formula	case	method	remark	core-level O 1s binding-energy shift (relative to the mean line inside the amorphous Al2O3 without the defect) [eV]
amorphous Al₂O₃ on an amorphous InGaZn₄O₇ substrate	O atom (bonded to 3 Al at 1.73 to 1.89 Å; 3.0 Å from the defect's centre; 3.8 Å into the amorphous Al2O3 from the interface) at an O vacancy with 2 N in place of 2 O beside it (charge +3; spin moment 1 μB; 0.8 Å into the amorphous Al2O3 from the interface) in a stack	HSE06 ΔSCF	atoms' shifts narrowly missed their lab check; one small model of the interface; the mean of any spin-split line; includes a wider rearrangement of the stack; atoms move off their sites	0.58